Calculated properties

HISS run on oxygen interstitial close to the amorphous SiO₂/amorphous InGaZnO₄ interface, 0.4 Å into the amorphous InGaZnO4 from interface 2, bonded to 1 O + 1 Si at charge +1, bonded to 1 Si + 1 Zn at charge -2 (remark: one site in one model; a metastable level in HSE06; the glass itself may hold the carrier; the defect moves or rebonds away from this site; the same calculation in HSE06 missed its lab check) finished: 0/-1 trap level above the valence band edge of amorphous InGaZnO₄ = 2.63 eV